{"formula": "rutile HfO2", "case": "started as rutile", "xc": "GGA-PBEsol", "energy difference ΔE with respect to the Pa-3 phase [meV atom⁻¹]": -104.1}
{"formula": "PtBi2", "sg": "P-3m1", "case": "started as P-3m1", "xc": "SevenNet-l3i5 (machine-learned potential)", "energy difference ΔE with respect to the Pa-3 phase [meV atom⁻¹]": 31.98}
{"formula": "anatase-type SnO2", "xc": "GGA-PBE", "energy difference ΔE with respect to the Pa-3 phase [meV atom⁻¹]": -43.75}
{"formula": "CuBr (copper bromide)", "sg": "P6_3mc, No. 186", "xc": "WC", "remark": "doubtful: it includes the strain energy of another functional's geometry", "energy difference ΔE with respect to the Pa-3 phase [meV atom⁻¹]": -29.48}
{"formula": "fluorite MgF2", "xc": "GGA-PBE", "energy difference ΔE with respect to the Pa-3 phase [meV atom⁻¹]": 93.73}
{"formula": "MgO2 (magnesium oxide)", "sg": "R-3m, No. 166", "xc": "revTPSS", "remark": "doubtful: it includes the strain energy of another functional's geometry", "energy difference ΔE with respect to the Pa-3 phase [meV atom⁻¹]": 85.70}